At the r2SCAN level, a neutral Pt vacancy (next to 12 Pt) in Pt7Al (Fm-3m) (32-atom cell, Al-rich) shows a formation energy of 0.7 eV.